tetragonal NbRh$_{4}$Al$_{5}$ [P4/mmm], same cell size and shape as NbNi$_{4}$Al$_{5}$ by DFT (LDA) → density of states within about 0.2 eV of the Fermi level 0.271 states/eV per atom
tetragonal Ag$_{5}$Cu$_{3}$ [P4/mmm], +1.5% [110] uniaxial strain, lateral dimensions fixed by hybrid DFT (HSE06) → density of states within about 0.2 eV of the Fermi level 0.226 states/eV per atom, energy relative to the unstrained cell 1.564 meV/atom, uniaxial stress, positive in tension 2.041 GPa
trigonal ordered Sr$_{0.5}$Ca$_{0.5}$CuGa [P$\bar{3}$m1] by DFT (LDA) → density of states within about 0.2 eV of the Fermi level 0.689 states/eV per atom
face-centered cubic vanadium metal by GAM → density of states within about 0.2 eV of the Fermi level 1.760 states/eV per atom, mean Fermi velocity 3.181 10⁵ m/s, energy relative to the bcc structure 229.3 meV/atom